Computed values

| Formula | Symmetry | System | Method | Remark | Result |
|---|---|---|---|---|---|
| monoclinic HfO2 | P21/c | pair made of Sn incorporated on the Hf sublattice and N in an interstitial position, charge 0, spin 1/2, about C1 symmetry, nucleus: Hf with 6 O at 2.03 to 2.23 Å and 1 N at 2.41 Å, 2.41 Å from the atom with the most spin | HSE06 hybrid DFT | - | net spin within the atom's Voronoi cell 0.026 electrons; spin-up minus spin-down s occupation in the atom's PAW sphere 0.001 electrons; PAW-sphere p spin population of the atom 0.003 electrons; d-projected spin magnetization within the atom's PAW sphere 0.017 electrons |
| 4H-SiC | P63mc | pair made of Ti incorporated on the Si sublattice and a C self-interstitial, 4H polytype, charge +1, spin 1/2, on the quasi-cubic site of Si, about Cs symmetry, nucleus: Si with 4 C at 1.84 to 1.89 Å, 3.26 Å from the atom with the most spin, mean of 2 alike | PBEsol on HSE06 geometries | this charge is never the stable one | net spin within the atom's Voronoi cell 0.004 electrons |
| monoclinic ZrO2 | P21/c | Co on Zr's site, charge 0, spin 5/2, about C1 symmetry, nucleus: Zr with 7 O at 2.05 to 2.26 Å, 3.8 Å from the atom with the most spin | PBEsol on HSE06 geometries | - | net spin within the atom's Voronoi cell 0.013 electrons |
| zinc-blende GaP | - | pair made of Te incorporated on the P sublattice and the P vacancy, charge +1, spin 1/2, about C1 symmetry, nucleus: P with 4 Ga at 2.35 to 2.38 Å, 2.38 Å from the atom with the most spin | DD-PBE0 on HSE06 geometries | this charge is never the stable one | net spin within the atom's Voronoi cell 0.051 electrons |
| diamond cubic Si | - | pair made of an Au substitutional and a Bi substitutional, charge +1, spin 3/2, about C3v symmetry, nucleus: Si with 4 Si at 2.35 to 2.36 Å, 5.69 Å from the atom with the most spin, mean of 3 alike | r2SCAN on HSE06 geometries | the ground state is unsure | net spin within the atom's Voronoi cell 0.040 electrons |
| hexagonal La2O3 | P-3m1 | Hf on La's site next to a vacancy of La, charge -3, spin 1/2, about C1 symmetry, nucleus: La with 7 O at 2.32 to 2.90 Å, 3.75 Å from the atom with the most spin | HSE06 hybrid DFT | not fully relaxed; probably depends on the cell's size | net spin within the atom's Voronoi cell 0.104 electrons; spin-up minus spin-down s occupation in the atom's PAW sphere 0.001 electrons; PAW-sphere p spin population of the atom 0.004 electrons; d-projected spin magnetization within the atom's PAW sphere 0.045 electrons; Nf↑ − Nf↓ in the atom's PAW sphere 0.009 electrons |
| cubic InP | F-43m | pair made of O incorporated on the P sublattice and O incorporated on the P sublattice, charge +1, spin 1/2, about Cs symmetry, nucleus: P with 4 In at 2.55 to 2.62 Å, 2.62 Å from the atom with the most spin, mean of 2 alike | DD-PBE0 on HSE06 geometries | this charge is never the stable one | net spin within the atom's Voronoi cell 0.108 electrons |
| diamond (C) | - | pair made of a B substitutional and a S substitutional, charge 0, spin 1/2, about Cs symmetry, nucleus: C with 4 C at 1.52 to 1.55 Å, 3.92 Å from the atom with the most spin, mean of 2 alike | r2SCAN on HSE06 geometries | - | net spin within the atom's Voronoi cell 0.016 electrons |